Computed values

alpha-Al2O3 [R-3c], Ca on Al's site next to Si on Al's site, charge -1, spin 1/2, about C1 symmetry / r2SCAN on HSE06 geometries (remark: this charge is never the stable one) / net spin on all the Al atoms: 0.04 electrons / net spin on all the Ca atoms: 0.00 electrons / net spin on all the O atoms: 0.44 electrons / net spin on all the Si atoms: 0.52 electrons
wurtzite AlN [P63mc], Li on Al's site next to a vacancy of N, charge -2, spin 1/2, about Cs symmetry / HSE06 / net spin on all the Al atoms: 0.70 electrons / net spin on all the Li atoms: 0.02 electrons / net spin on all the N atoms: 0.28 electrons